Calculated properties

r2SCAN predicts that Ba2Pd2Sr (space group R-3) has a volume per atom of 34.3 A^3/atom.

r2SCAN predicts that the (105) face of Cu3GaNi2Zn4 (space group P4/mmm) (without spin polarization) has a WF of 4.82 eV.

AMSET (on r2SCAN's bands) gives CaSiTeO6 (space group P312) (wavelength: 193, thickness: 2000, diameter: 80, bias: 5, gap: HSE06, bands: semilocal) an electron mobility in the photodiode of 46.7 cm2/V·s and a μ_p in the photodiode of 1.9 cm2/V·s.

r2SCAN predicts that Ag2CuTaTe4 (space group P-42m) (temperature: 300) has a largest principal value of the r2SCAN BTE lattice thermal conductivity tensor at 300 K of 3.18 W m⁻¹ K⁻¹, an isotope-pure κ_ph at T = 300 K, averaged over directions (BTE, r2SCAN) of 2.65 W m⁻¹ K⁻¹, a four-phonon (4ph) share of scattering among the phonons responsible for heat transport at 300 K from the Peierls–Boltzmann equation in r2SCAN of 16.5 %, a Λ at κ_cum/κ_L = 0.5 (r2SCAN phonon BTE, 300 K) of 117.8 nm, a κ_lat along the a axis at 300 K from the phonon Boltzmann equation in r2SCAN of 2.36 W m⁻¹ K⁻¹ and a r2SCAN lattice thermal conductivity κ_L in the b direction at 300 K from the phonon Boltzmann equation of 2.36 W m⁻¹ K⁻¹.

HSE06 predicts that TmAgTe2 (space group P3m1) (remark: 4f levels left out) has a calculated band gap E_g of 1.72 eV.

r2SCAN predicts that NiCd (space group Cmmm) (no spin) has a D_calc of 9.68 g/cm3, a cohesive energy of the solid of 2.78 eV per atom and a density of states at the Fermi level of 0.389 per eV per atom.

r2SCAN+rVV10 gives Be5Te4S (space group I-4m2) a D_calc of 4.73 g/cm3, an energy relative to competing phases of 60 meV atom⁻¹ and a cohesive energy of the solid of 3.81 eV per atom.

r2SCAN, from the optical spectrum gives H2N2W (space group P-3m1) an intraband plasma frequency of 3.66 eV.

HSE06 gives AlS (space group P63/mmc) a ΔE_f of -1.00 eV per atom.

r2SCAN predicts that BaGeO6Te (space group P312) has a κ_lat along the a axis at 300 K from the phonon Boltzmann equation in r2SCAN of 10.10 W m⁻¹ K⁻¹, a r2SCAN lattice thermal conductivity κ_L in the b direction at 300 K from the phonon Boltzmann equation of 10.10 W m⁻¹ K⁻¹, a c-axis phonon thermal conductivity κ_ph at T = 300 K (Boltzmann transport equation, r²SCAN meta-GGA) of 4.61 W m⁻¹ K⁻¹, a Λ at κ_cum/κ_L = 0.5 (r2SCAN phonon BTE, 300 K) of 27.9 nm, an isotope-pure κ_ph at T = 300 K, averaged over directions (BTE, r2SCAN) of 8.42 W m⁻¹ K⁻¹ and a four-phonon (4ph) share of scattering among the phonons responsible for heat transport at 300 K from the Peierls–Boltzmann equation in r2SCAN of 5.5 %.

r2SCAN gives O9Ti5 (space group C2/m) a D_calc of 4.14 g/cm3, an energy relative to competing phases of 34 meV atom⁻¹, a cohesive energy of the solid of 6.74 eV per atom and a density of states at the Fermi level of 0.29 per eV per atom. In the lab, O9Ti5 (triclinic, P-1) shows a density of 4.31 g/cm³ (X-ray density) and a cohesive energy of 6.5731 eV per atom (0 K).

the Bethe-Salpeter equation (on r2SCAN's bands, from G0W0's gap) gives strontium zinc oxide (space group Pnma) a calculated optical gap (first bright exciton, based on the G₀W₀ band gap) of 4.14 eV.

Boltzmann equation in the hybrid HSE06, with Co's mass set to 69.7 predicts that AlCoO4Zn (space group Imma) (temperature: 300, mass of: Co, mass: 69.7) has an off-diagonal share of the phonon thermal conductivity at 300 K in an HSE06 BTE calculation with the mass of one atomic species changed of 0.69 %, a relative contribution of four-phonon processes to the scattering of heat-carrying modes at 300 K, from the HSE06 Boltzmann transport equation with the atomic mass of one element modified of 2.8 %, a MFP above which phonons carry half of the heat at 300 K (HSE06 Boltzmann transport, mass of one element altered) of 176.8 nm, a lattice thermal conductivity along the a axis at 300 K from the Boltzmann transport equation using HSE06, with the mass of one element altered of 42.42 W m⁻¹ K⁻¹, a κ_ph,b (300 K, HSE06 BTE, modified mass for one atomic species) of 48.98 W m⁻¹ K⁻¹ and a HSE06 phonon thermal conductivity in the c direction at 300 K from the Boltzmann transport equation with the mass of one atomic species changed of 42.93 W m⁻¹ K⁻¹.

r2SCAN+U gives NiO3Ra (space group Cmc21) (without spin polarization) a volume per atom of 16.0 A^3/atom.

r2SCAN+rVV10, with independent particles gives HgIn3Pt2 (space group Pn-3m) an imaginary refractive index k of the film at 193 nm of 1.46, an optical constant n of the film at a wavelength of 193 nm of 1.17 and a thickness for OD 3 at 193 nm of 76 nm.

HSE06 gives Mg6NiO9Zn2 (space group P-3m1) a calculated band gap E_g of 4.01 eV.